With r2SCAN+D3(BJ), we obtain for F substituting for O (site 3 of 3) in CuInO3 [R3m] (1 in 21) a density of states within about 0.4 eV of the Fermi level of 0.400 states/eV per atom.